Calculated properties

1. intermediate in the gas-phase exchange of ligands between WH₃F₃ and BH₃ to give WH₄F₂ and BH₂F, on the singlet surface, new bonds made with the old ones still present: r2SCAN-D4//ωB97X-D3(BJ) (remark: not checked against measurements) enthalpy at 298 K with respect to the infinitely separated reactants -110.1 kJ/mol
2. reactant complex of the gas-phase ligand exchange WO2Cl2 + Al(N(CH3)2)3 → WO2(N(CH3)2)Cl + Al(N(CH3)2)2Cl, 2S+1 = 1: r2SCAN-D4//ωB97X-D3(BJ) (remark: not checked against measurements) enthalpy at 298 K with respect to the infinitely separated reactants -162.9 kJ/mol
3. reactant adduct of the vapor-phase abstraction step Nb(CH₃O)₅ + CH₃ → Nb(CH₃O)₄(HCHO) + CH₄, doublet state: PBE0-D3(BJ)//ωB97X-D3(BJ) (remark: not checked against measurements) enthalpy at 298 K with respect to the infinitely separated reactants -7.6 kJ/mol
4. the reactant complex of the gas-phase abstraction TaH3Cp2 + Cl → TaH2Cp2 + HCl, doublet: PBE0-D3(BJ)//ωB97X-D3(BJ) (remark: not checked against measurements; strong spin-orbit coupling is left out) enthalpy at 298 K with respect to the infinitely separated reactants -40.0 kJ/mol